DFT results

Ni3Sb on CdS(0001) was studied in r2SCAN, where its interfacial energy per unit area (γ_int) equals 0.23 J m⁻².

the H-terminated diamond(110)/Ti3Sb interface was studied in r2SCAN, where its interfacial energy per unit area (γ_int) equals -0.37 J m⁻².

Within r2SCAN, the 4H-SiC(000-1)/TaCr2 interface is found to have an interfacial energy per unit area (γ_int) of 2.05 J m⁻².

BeCu on Ga2AsP(110) was studied in r2SCAN, where its interfacial energy per unit area (γ_int) equals 1.38 J m⁻².